formula & symmetry & case & method & result \\
\hline
triclinic Lu$_2$IClBr$_4$ & P1, triclinic & - & rVV10 & bulk modulus B 14 GPa \\
trigonal NaLi$_2$ScP$_2$ & P$\bar{3}$m1, trigonal & - & PET-OMat-S+D3(BJ) (machine-learned potential) & atomic volume 15 Å³ per atom \\
monoclinic AsSeBr & P2$_1$/m, monoclinic & - & HSE06+D3 & atomic volume 27 Å³ per atom \\
rhombohedral SnHfO$_3$ & R3c, rhombohedral & in the unit cell of ZnHfO$_3$ & SevenNet-l3i5 (machine-learned potential) & maximum zone-centre vibrational frequency of the computational cell 957.0 cm-1 \\
perovskite Ti$_3$AlC & - & - & r²SCAN & atomic volume 15 Å³ per atom \\
orthorhombic YTeBr & Pmmn, orthorhombic & +2% biaxial strain parallel to (001), zero out-of-plane strain & r²SCAN+rVV10 & calculated electronic band gap 1.8 eV \\
tetragonal CaAc$_2$O$_4$ & I4/mmm, tetragonal & - & N12 & atomic volume 17 Å³ per atom \\
hexagonal Ru$_5$Ni & P$\bar{6}$m2, hexagonal & - & HSE06 & formation energy 0.1 eV/atom \\